First-principles data

Task: estimate the r²SCAN result for a (1-12)-oriented surface of triclinic Co3NiAlSi3 [P1, #1] (no spin).
Answer: surface energy 2.2 J/m^2

Q: What does r²SCAN+U give for triclinic NiSiO4 [P-1, #2]?
A: The magnetization M is 0.0 μB per atom.